HSE06 predicts that NiAgIn4 [P4/mmm] has a D(E) averaged from about 0.2 eV below to about 0.2 eV above EF of 0.302 states/eV per atom.
HSEsol predicts that alpha-VIr [Cmmm, no. 65] has a D(E) averaged from about 0.2 eV below to about 0.2 eV above EF of 0.153 states/eV per atom and an average Fermi velocity of 5.399 10⁵ m/s.
LDA gives HfSi [P6₃/mmc, no. 194] a D(E) averaged from about 0.2 eV below to about 0.2 eV above EF of 0.172 states/eV per atom.
PBEsol gives W₂Nb [Cmcm, no. 63] (biaxial ε∥ = +1.2%, (100) plane) a D(E) averaged from about 0.2 eV below to about 0.2 eV above EF of 0.430 states/eV per atom, an energy relative to the unstrained structure of 7.231 meV per atom and an average in-plane stress (tensile positive) of 5.925 GPa.
PBEsol gives VPt [Pm-3m, no. 221] a D(E) averaged from about 0.2 eV below to about 0.2 eV above EF of 1.738 states/eV per atom and a maximum spin magnetic moment on a single atom of 1.587 Bohr magnetons.
HSE06 gives Ni₇Al [I4/mmm, no. 139] (biaxial ε∥ = -1.5%, (100) plane) a D(E) averaged from about 0.2 eV below to about 0.2 eV above EF of 0.274 states/eV per atom, a spin polarisation in the vicinity of the Fermi level of -8.30 % and a maximum spin magnetic moment on a single atom of 0.975 Bohr magnetons.
HSE06 predicts that TiRu₂NiAl₂ [Cmmm, no. 65] has a D(E) averaged from about 0.2 eV below to about 0.2 eV above EF of 0.160 states/eV per atom.
r²SCAN predicts that CaFe2Al3 [P4/mmm] (+1.12% shear strain between [110] and [001]) has a D(E) averaged from about 0.2 eV below to about 0.2 eV above EF of 0.507 states/eV per atom, a spin polarisation in the vicinity of the Fermi level of -31.59 %, a maximum spin magnetic moment on a single atom of 2.416 Bohr magnetons, an energy relative to the unstrained structure of 0.313 meV per atom and a shear component of the stress tensor of 0.610 GPa.
optB88-vdW predicts that WPt₂Cu [Pmmm, no. 47] has a D(E) averaged from about 0.2 eV below to about 0.2 eV above EF of 0.681 states/eV per atom and an average Fermi velocity of 4.595 10⁵ m/s.
HSE06 predicts that MgHf₂Ir₃ [P4/mmm, no. 123] has a D(E) averaged from about 0.2 eV below to about 0.2 eV above EF of 0.303 states/eV per atom.
r²SCAN predicts that LaRu₂Si₂N [I4/mmm, no. 139] has a D(E) averaged from about 0.2 eV below to about 0.2 eV above EF of 0.240 states/eV per atom, a direction-averaged ωp of 2.696 eV, an intraband plasma frequency ωp (E ∥ ab) of 2.682 eV, an ωp ∥ c of 2.723 eV, a product of resistivity and electron mean free path, averaged over directions of 33.48 10⁻¹⁶ Ω m² and a bulk resistivity × MFP, basal plane of 30.86 10⁻¹⁶ Ω m².
LDA gives MgNb₂Ni₃ [P4/mmm, no. 123] (biaxial ε∥ = +1.6%, (001) plane) a D(E) averaged from about 0.2 eV below to about 0.2 eV above EF of 0.793 states/eV per atom.
HSE06 predicts that HfZr2Cu [P4/mmm] (+0.8% biaxial strain in the (001) plane) has a D(E) averaged from about 0.2 eV below to about 0.2 eV above EF of 0.622 states/eV per atom, an average Fermi velocity of 3.163 10⁵ m/s, an energy relative to the unstrained structure of 1.450 meV per atom and an average in-plane stress (tensile positive) of 1.165 GPa.
PBEsol gives Pd5ZnSe [P4/mmm] a D(E) averaged from about 0.2 eV below to about 0.2 eV above EF of 0.252 states/eV per atom.
PBEsol gives BaPdCuGa [R3m, no. 160] a D(E) averaged from about 0.2 eV below to about 0.2 eV above EF of 0.636 states/eV per atom, an average Fermi velocity of 5.000 10⁵ m/s, a shear modulus (VRH average) of 21.45 GPa, a Young's modulus E in the Hill approximation of 57.22 GPa, an elastic tensor component C11 of 117.0 GPa and an elastic tensor component C12 of 53.36 GPa.
rev-vdW-DF2 predicts that Zr₅Co₄Cu [P4/mmm, no. 123] has a D(E) averaged from about 0.2 eV below to about 0.2 eV above EF of 1.141 states/eV per atom.